First-principles data

Calculations on low-density a-InGaZnO4 containing one V_O, ρ = 5.24 g cm⁻³ (realization no. 8 of the 168-atom cell) with r2SCAN + transition-state theory (remark: a learned potential made the glass; not checked against measurements) yield a log10 of the defect's diffusivity in cm²/s (at 100 °C, Fermi level at the conduction band minimum, with trapping at charge 0) of -23.1, a log10 of the defect's diffusivity in cm²/s (at 200 °C, Fermi level at the conduction band minimum, with trapping at charge 0) of -18.4, a log10 of the defect's diffusivity in cm²/s (at 300 °C, Fermi level at the conduction band minimum, with trapping at charge 0) of -15.3 and a log10 of the defect's diffusivity in cm²/s (at 400 °C, Fermi level at the conduction band minimum, with trapping at charge 0) of -13.2. Calculations on an O atom (bonded to 3 Al at 1.78 to 2.01 Å and 1 Hf at 2.66 Å; 2.4 Å from the defect's centre; 1.5 Å into the amorphous Al2O3 from the interface) at an O vacancy (charge 0; 0.3 Å into the amorphous Al2O3 from the interface) in a stack of amorphous Al2O3 capped with amorphous HfO2 with HSE06 ΔSCF (remark: atoms' shifts narrowly missed their lab check; one small model of the interface; the band offset between the layers probably has the wrong sign) yield a core-level O 1s binding-energy shift (relative to the mean line inside the amorphous HfO2 without the defect) of 1.04 eV. Calculations on the reaction Ru(EtCp)(NC4H4) → Ru(EtCp)* + NC4H4* (Ru(EtCp)(NC4H4) = (ethylcyclopentadienyl)(pyrrolyl)ruthenium) at a full inhibitor layer of bis(dimethylamino)dimethylsilane (bound by SiMe2(NMe2)2 → SiC6H17N2* + ½ H2; 1.9 per nm²), less one molecule per cell, on clean Ru(0001) (in-plane cell area 1.57 nm², pressure of the gas 10 Pa) with transition-state theory on rev-vdW-DF2//r2SCAN+rVV10 (remark: not checked against measurements; an unconfirmed saddle; with estimated vibrations) yield a log10 of the net rate per site in s⁻¹, ignoring competing reactions (150 °C) of -2.9, a log10 of the net rate per site in s⁻¹, ignoring competing reactions (250 °C) of -0.9 and a log10 of the net rate per site in s⁻¹, ignoring competing reactions (350 °C) of -0.9. With r²SCAN, we obtain for a missing arsenic atom complexed with boron substituting for gallium in zinc-blende GaAs (ground-state configuration in each charge state) (remark: one charge would lose its carrier to a band) a transition level above valence band (+3/+1) of -0.13 eV, a pressure coefficient of the transition level's height above the valence band (+3/+1) of -98 meV/GPa and a pressure coefficient of the transition level's depth below the conduction band (+3/+1) of 209 meV/GPa. With r2SCAN ΔSCF on r2SCAN+rVV10 geometries, we obtain for a surface Al atom (bonded to 4 O, and to C of the adsorbate; 1.5 Å below the adsorbate-free surface's top heavy atom) beside reacted ZnEt2 (split into C2H5Zn (on O) and C2H5 (on Al)) on a-Al2O3 (7.2 OH/nm²) (surface coverage 0.45 nm⁻²) (remark: its lab check passed, but had no case like this; one small patch, and a learned potential made the glass; the surface is metastable, as it has a lower form; other products may be lower) a core-level Al 2p3/2 binding-energy shift (relative to the substrate's own line) of -0.31 eV, an initial-state part of the Al 2p3/2 shift (relative to the substrate's own line) of -0.33 eV and a final-state (screening) part of the Al 2p3/2 shift (relative to the substrate's own line) of 0.02 eV. With r2SCAN+rVV10, we obtain for a free-standing (01-11) film of 6 cation layers cut from hexagonal (P-3m1) La2O3 (Miller indices referred to a 3.9 × 3.9 × 6.1 Å cell, 2×1 surface cell, 3 H2O adsorbed per 55 Å² cell on each surface) (remark: the same calculation in HSE06 missed its lab check; sensitive to the arrangement of H; the k-mesh can miss a band edge) an ionisation energy (from the bulk band edge, mean of both faces) of 5.51 eV. Calculations on (CH)_Se defect in isolated 1L 1T-PtSe2 with HSE06 (remark: a hybrid suits the metal reservoir poorly; not checked against measurements) yield a formation energy when neutral (from graphite, H2 gas and solid Se) of 3.36 eV. Calculations on the aqueous cleavage of the Si-O bond of Si(OSiH3)2(CH3)-OSiH3 (a cluster model of a low-k organosilicate) by H3PO4 (3 further explicit waters, etchant at 1 mol/L, associative path) with PBE0-D3(BJ)/SMD//B3LYP-D4 (remark: this method missed its lab check; in ωB97M-V/SMD it lies below a neighboring minimum, so is no barrier from that side) yield a Gibbs energy of the first transition state relative to the separated reactants (Si-O forms, 25 °C) of 79.5 kJ/mol. With HISS, we obtain for near-interfacial V_O defect with one N atom added, a-HfO2 on a-InGa3Zn2O8 (distance from interface 1 into the amorphous InGa3Zn2O8: 0.7 Å) (remark: one site in one model; the glass itself may hold the carrier; includes a wider rearrangement of the stack; the same calculation in HSE06 missed its lab check) a transition level above valence band of amorphous InGa3Zn2O8 (+3/+2) of 2.91 eV, a transition level above valence band of amorphous InGa3Zn2O8 (+2/+1) of 3.35 eV and a transition level above valence band of amorphous InGa3Zn2O8 (+1/-1) of 3.28 eV. Calculations on cubic TaC with PBEsol yield a lattice constant a of 4.4391 Å. Experimentally, it has a = 4.45 Å. With r2SCAN+rVV10//rev-vdW-DF2, we obtain for the reaction Al(N(CH3)2)3F* → Al(N(CH3)2)2F* + N(CH3)2* on Al-terminated Al3Ti(110) (remark: the same calculation in rev-vdW-DF2 missed its lab check) an activation barrier from the adsorbed reactant of 0.46 eV. With HSE06 on r2SCAN geometries, we obtain for an O atom (bonded to 2 In, 1 Ga and 1 Zn; 2.94 Å from the defect) at an O vacancy (charge 0; the missing O was bonded to 2 In, 1 Ga and 1 Zn; nearest metals Ga at 1.3 Å, In at 2.0 Å, In at 2.4 Å, Zn at 2.5 Å and In at 3.5 Å) in amorphous In-Ga-Zn oxide (In:Ga:Zn = 4:1:1) (remark: such values missed their lab check; a learned potential made the glass) a quadrupole coupling C_Q of ¹⁷O of 1.65 MHz. With r2SCAN+rVV10//rev-vdW-DF2, we obtain for Br loss from adsorbed MoOBr3 to give MoOBr2* and Br* on β-Mo2N(001) with Mo/N termination (remark: the same calculation in rev-vdW-DF2 missed its lab check) an activation barrier from the adsorbed reactant of 0.20 eV. Calculations on the gas-phase reaction SiF3(NMe2) → SiF2(NMe2) + F with CCSD(T)//PBE0-D3(BJ) yield a bond dissociation enthalpy at 298 K of 682.5 kJ/mol. With B2GP-PLYP-D3(BJ)//ωB97X-D3(BJ), we obtain for the gas-phase dissociative electron attachment e⁻ + Ru(MeCp)(NH2) → Ru(MeCp)⁻ + NH2 (remark: not checked against measurements; a ground state's spin is unsure) a thermochemical threshold energy at 0 K of 3.57 eV. Calculations on thermally activated ALD of Al3Ta on aluminum-terminated Al3Ta(110) with Ta(CH3O)5 in the first half-cycle and Al(CH3CH(CH2)CH3)3 in the second (doses: 10 Pa for 2 s then 100 Pa for 10 s, with 5 s purges) with a mean-field microkinetic model on optB88-vdW//rev-vdW-DF2 (worse than guessing on published processes) (remark: this model missed its lab check; the model has no sink for the precursor's carbon, so any that stays limits growth; saturation is unsure, as dense layers rebuild the surface; growth, off the film's composition, with solid Al2O3 favoured; the co-reactant alone keeps depositing its own metal) yield a net Al growth per cycle (100 °C) of 13 atoms/nm² and a net Ta growth per cycle (100 °C) of 0.67 atoms/nm².